Simulation summary

Q: What does HSE06 give for the (0001) surface of trigonal Sr₁₀(PO₄)₆S [P-3, No. 147] (top layer Sr, then 3 O, from the bulk band edges)?
A: The electron affinity is -0.14 eV.

Q: What does r2SCAN give for the (100) surface of vysotskite (palladium monosulfide) (top layer 2 S, then 3 Pd, from the bulk band edges)?
A: The electron affinity is 5.08 eV.

Q: What does r2SCAN give for the (100) surface of Hf3O3N2 [Cmcm] (ending in Hf3O3N2 over Hf3O3N2, from the bulk band edges)?
A: The electron affinity is 1.79 eV.

When Sb2Se3 (Pnma) is measured, the electron affinity is 4.15 eV.
Task: estimate the r2SCAN+rVV10 result for the (0001) surface of Sb2Se3 [R-3c] (ending in Sb over 3 Se, from the bulk band edges).
Answer: electron affinity 4.47 eV

Task: estimate the HSE06 result for the (01-12) surface of Rb3Au3Sb2 [R-3m] (ending in half a plane of RbAu over Rb, from the bulk band edges).
Answer: electron affinity 1.37 eV

Q: What does r2SCAN give for the (100) surface of monoclinic BiCuMgS₃ [P2₁/m, No. 11] (top layer S, then Mg, from the bulk band edges)?
A: The electron affinity is 3.90 eV.

Task: estimate the HSE06 result for the (100) surface of tetragonal Ba₆Fe₈S₁₅ [I4/m, No. 87] (top layer half a plane of Ba, then 2 S, from the bulk band edges).
Answer: electron affinity 3.47 eV

Q: What does r2SCAN give for the (001) surface of orthorhombic copper(II) niobate (top layer O, then O and O, from the bulk band edges)?
A: The electron affinity is 5.44 eV.